MnLi2O2F(010) slab (Cc, No. 9), 13.1 Å thick by MS2 -> electron affinity (EA) 3.4 eV
Hf2ZrS6, sheet by HSE06@PBE -> electron affinity (EA) 4.8 eV
PbBrI (R3m, No. 160), sheet, 3-layer by rev-vdW-DF2 (remark: doubtful) -> electron affinity (EA) 4.7 eV
BiSb3Se2Te4 (Cm, No. 8), sheet, 2-layer by PBEsol+D3(BJ) -> electron affinity (EA) 4.5 eV
HfSnO3 (R-3, No. 148), sheet, 2-layer by DFT-LDA -> electron affinity (EA) 2.6 eV
YScN2 (P4/mmm), (110) surface, 4.7 Å film by DFT (r2SCAN) -> electron affinity (EA) 2.1 eV
ordered Si0.5Ge0.5(010) slab (Pmm2, No. 25), hydrogen-terminated film, 21.8 Å thick by DFT (PBE) -> electron affinity (EA) 3.7 eV
SnSi5(010) slab (Imm2, No. 44), hydrogen-terminated film, 11.9 Å thick by WC -> electron affinity (EA) 3.6 eV
B2AlN3(100) slab (I-4m2, No. 119), 8.2 Å thick by PBE+D3(BJ) -> electron affinity (EA) 3.9 eV
Pb6S5Se (P-3m1), (10-10) surface, 7.4 Å film by LAK -> electron affinity (EA) 4.0 eV
rutile-type SiO2(100) slab, 10.6 Å thick by DFT (PBE) -> electron affinity (EA) 4.0 eV [expt.: SiO2 (amorphous): electron affinity 0.9 eV (300 K, approximate)]
AlInPSb(11-20) slab (R3m, No. 160), 8.5 Å thick by revTPSS -> electron affinity (EA) 4.0 eV
NbMoReS6, neutral S vacancy (next to 1 Mo and 2 Re) in a sheet, 27-atom cell by DFT (r2SCAN) -> electron affinity (EA) 5.4 eV
Si-I(001) slab, hydrogen-terminated film, 5.4 Å thick by DFT (r2SCAN) -> electron affinity (EA) 3.3 eV
Ba2YTaO6 (Fm-3m), (110) surface, 11.9 Å film by DFT (r2SCAN) -> electron affinity (EA) 2.5 eV
AlGa2N3(010) slab (Immm, No. 71), 4.2 Å thick by PBE0@PBE -> electron affinity (EA) 2.5 eV
rock-salt MgSe (Fm-3m), (001) surface, 16.3 Å film by DFT (PBE) -> electron affinity (EA) 3.4 eV
gamma-GaSe, sheet, 1 monolayer by HSE06@PBE -> electron affinity (EA) 3.3 eV [expt.: GaSe (phase not stated): electron affinity 3.35 eV]
WSSe (R3m), sheet, 2 layers by optB86b-vdW (remark: doubtful) -> electron affinity (EA) 4.7 eV
Al2Ga2InAs5(11-20) slab (R3m, No. 160), 6.1 Å thick by DFT-LDA -> electron affinity (EA) 4.9 eV
SnPt4Se10 (C2/m), sheet, 2 layers by DFT-LDA -> electron affinity (EA) 5.0 eV
ScNaSTe(11-20) slab (R3m, No. 160), 6.0 Å thick by DFT (PBEsol) -> electron affinity (EA) 3.5 eV
GaInO3(0001) slab (R-3, No. 148), 9.4 Å thick by DFT (PBEsol) -> electron affinity (EA) 4.6 eV
ZnI2 (P42/nmc, No. 137), sheet, 2-layer by HSE06@PBE -> electron affinity (EA) 3.0 eV